According to r2SCAN, an O atom (bonded to 1 In, 1 Ga and 2 Zn at 1.84 to 2.16 Å) in low-density a-InGaZnO4 (ρ = 5.53 g/cm³) (quenched structure 6, no defects) (remark: such values missed their lab check; a learned potential made the glass) has a quadrupole coupling C_Q of ¹⁷O of -3.68 MHz and a field-gradient asymmetry η of 0.40.